When Zn2CdSeTe2 (space group P2) is calculated with LAK (remark: doubtful: it includes the strain energy of another functional's geometry), the ΔE_f is -0.5 eV/atom.
When SnSSe (space group P3m1) is calculated with rVV10, the ΔE_f is -0.4 eV/atom.